First-principles data

Q: What does optPBE-vdW give for Zr6CuAs2 [P-62m]?
A: The density of states within about 0.2 eV of the Fermi level is 0.963 states/eV per atom.

Task: estimate the DFT-r2SCAN result for a neutral Ta antisite on the Sb site in tetragonal TaPd9Sb2 [#123] (24-atom host supercell, chemical potentials taken from the elemental phases).
Answer: formation energy 0.18 eV

Q: What does DFT-r2SCAN give for a neutral Fe-site vacancy (14-fold site) in trigonal FeCoAl [#156] (36-atom host supercell)?
A: The mean outward shift of the defect site's first shell of neighbours is -0.034 Å and the largest shift of a host atom is 0.194 Å.

Q: What does HSEsol give for the (11-20) rhombohedral In3Al2P3Sb2 surface [#160] (4.2 Å slab)?
A: The calculated band gap is 2.20 eV.

Task: estimate the MACE-MPA-0 (machine-learned potential) result for a neutral In-site vacancy in triclinic AgCu3In [#2] (30-atom host supercell, chemical potentials taken from the elemental phases).
Answer: formation energy 1.07 eV

Q: What does r2SCAN+SOC give for monoclinic SrRhBi [#11]?
A: The volume is 30.0 Å³ per atom.

Q: What does DFT-PBEsol give for monoclinic W6Mo [#12]?
A: The volume is 15.6 Å³ per atom.

Task: estimate the PET-OMat-S (machine-learned potential) result for a Mn-for-vanadium substitution in cubic VNi3Se4 [#215] (1 of 4 replaced).
Answer: substitution energy 1.02 eV

Q: What does DFT-HSE06 give for the (110) surface of Ca5Pd4Ag [P4/mmm] (7.4 Å film)?
A: The calculated band gap is 0.00 eV.

Q: What does DFT-r2SCAN give for the (100) tetragonal TiTa surface [#129] (14.7 Å slab)?
A: The mean distance to the nearest neighbour is 2.780 Å, the distance between the film's outermost nuclei is 12.99 Å and the shortest distance between two atoms is 2.715 Å.

Q: What does PBEsol+DMFT give for a Br-for-S substitution in tetragonal NiRh2S4 [#141] (1 of 16 replaced)?
A: The largest lasting moment of a d shell in the paramagnet is 0.307 μB and the largest instantaneous moment of a d shell is 1.206 μB.

Task: estimate the DFT-r2SCAN result for Mn2Fe9Co5 [P4/mmm].
Answer: lattice constant a 5.730 Å and lattice constant c 5.701 Å

Task: estimate the rev-vdW-DF2 result for HfTiTa2Pt2S12 [P1] (remark: doubtful: it relaxed to a cell whose proportions differ from the given one's by over 8%).
Answer: calculated band gap 0.00 eV

Task: estimate the r2SCAN+SOC result for tetragonal Mg3IrAu2 [#123] (remark: doubtful: it includes the strain energy of another functional's geometry).
Answer: formation energy -0.52 eV per atom

Q: What does HSEsol give for the (001) surface of Mo2IrNiGe2 [P-4m2] (6.3 Å film)?
A: The work function is 4.31 eV.

Q: What does DFT-PBEsol give for monoclinic Mn2Ni4Zn3 [#12]?
A: The lowest optical phonon at the zone centre (negative if imaginary) is 106.8 cm⁻¹.

Q: What does HSEsol give for the (10-10) trigonal PbAl2ZrO6 surface [#164] (11.9 Å slab)?
A: The calculated band gap is 3.06 eV.

Task: estimate the HISS result for an ultrathin sheet of ZrBrCl (remark: doubtful).
Answer: electron affinity 2.81 eV

Q: What does DFT-r2SCAN give for an ultrathin sheet of monoclinic ordered ZrSe0.5Te1.5 [#6] (1L nanosheet)?
A: The density of states within about 0.2 eV of the Fermi level is 0.180 states/eV per atom.

Task: estimate the r2SCAN+rVV10 result for the (010) monoclinic TaNbNi2Al4 surface [#8] (5.6 Å slab).
Answer: work function 4.42 eV

Task: estimate the vdW-DF-C09 result for the (100) tetragonal LaFeCoB2 surface [#119] (5.4 Å slab) (remark: doubtful: it includes the strain energy of another functional's geometry).
Answer: surface energy 2.85 J/m²

Q: What does DFT-r2SCAN give for a neutral Y-site vacancy (site 2 of 3) in orthorhombic Y4As3Te [#47] (32-atom host supercell)?
A: The mean outward shift of the defect site's first shell of neighbours is -0.001 Å and the largest shift of a host atom is 0.149 Å.

Q: What does BEEF-vdW give for monoclinic ordered BaSn0.5Ge0.5 [#11]?
A: The density of states within about 0.4 eV of the Fermi level is 0.504 states/eV per atom.

Q: What does r2SCAN+D3(BJ) give for monoclinic Hf3SnS8 [#10]?
A: The hole mass (harmonic mean over directions) is 0.979 m_e.

Task: estimate the GAM result for a film, in (110) orientation, of ScPt (around 14 angstroms thick, outermost platinum swapped out for iridium).
Answer: density of states within about 0.2 eV of the Fermi level 0.654 states/eV per atom

Q: What does DFT-HSE06 give for triclinic ordered AlP0.5As0.5 [#2]?
A: The calculated band gap is 0.00 eV.

Q: What does r2SCAN+rVV10 give for orthorhombic CoSeBr [#59]?
A: The formation energy is -0.51 eV per atom.

Q: What does DFT-PBEsol give for Fe3Co2Ni7 [Pm]?
A: The density of states within about 0.4 eV of the Fermi level is 0.820 states/eV per atom, the spin polarisation near the Fermi level is -47.58 % and the largest spin moment on one atom is 2.782 μB.

Task: estimate the MS-PBEl result for a neutral Si-site vacancy in tetragonal TaSi2C3 [#119] (30-atom host supercell, chemical potentials taken from the elemental phases) (remark: doubtful: it includes the strain energy of another functional's geometry).
Answer: formation energy 3.22 eV

Q: What does MACE-MPA-0 (machine-learned potential) give for the (100) monoclinic Ga3PAs2 surface [#5] (11.8 Å slab)?
A: The surface energy is 0.64 J/m².

Q: What does DFT-HSE06 give for the (010) surface of In2AlSb3 [Cm] (5.8 Å film)?
A: The work function is 4.34 eV.

Q: What does DFT-PBEsol give for a Br-for-O substitution (3-fold site) in M-YTaO4 [#15] (1 of 16 replaced)?
A: The net spin moment of the cell is 1 μB.